Simulation summary

Formula & System & Theory & Remark & Result \\
\hline
amorphous SiO2 with 4.1 OH per nm² & band of the bend of OH bonded to Si (mixed with the motion of the slab's own bonds; the lower in wavenumber of 2 such; one mode per cell) at the reacting site before the step O-H* + SiHCl3 → O-SiHCl2* + HCl, 1.5 nm² cell & PBEsol & not checked against measurements; one small patch, and a learned potential made the glass; less sure, as it couples to atoms that were held; rough, from few k-points & per-cell infrared absorption intensity summed over x and y in the surface plane 380 km/mol \\
β-phase Si3N4 (0001) surface with areal densities of 6.0 NH2/nm² and 6.0 NH/nm² & band of the Si-N stretch of NH bonded to Hf and Si (one mode per cell) at the reacting site after the step N-H* + Hf(MeCp)2Me(OMe) → N-Hf(MeCp)2(OMe)* + CH4, simulation cell of 1.5 nm² & PBEsol & not checked against measurements; the product may have lower forms & out-of-plane IR intensity per cell 160 km/mol \\
Si(100)-(2×1), with one H on each dimer atom & band of the skeletal bend at CH bonded to two C (mixed with the C-C stretch of CH bonded to two C; 2 modes per cell) at the reacting site after the step Si-H* + SiPh(OMe)3 → Si-SiPh(OMe)2* + MeOH, 1.2 nm² cell & PBEsol & not checked against measurements; the product may have lower forms; rough, from few k-points & per-cell infrared absorption intensity summed over x and y in the surface plane 4.2 km/mol \\
bare amorphous InGaZnO4 & band of the antisymmetric C-H stretch of CH3 bonded to Al (2 modes per cell) at the reacting site after the step AlMe2* → AlMe* + Me* (earlier: AlMe3 monomer dissociates at its bond to Me), 1.2 nm² cell & PBEsol & not checked against measurements; one small patch, and a learned potential made the glass; the product may have lower forms & out-of-plane IR intensity per cell 0.5 km/mol \\